Computed values

[hybrid DFT (HSE06)] barium metasilicate (BaSiO₃) (space group C2/c): calculated band gap = 6.3 eV